First-principles data

* PbSnTe2 (R-3m): HSE06 hybrid DFT calculated band gap 0.76 eV
* R8 Si (R3̄), -0.5% equibiaxial strain in (0001): SevenNet-0 (machine-learned potential) lowest optical phonon frequency at Γ (imaginary shown as negative) 108.3 cm^-1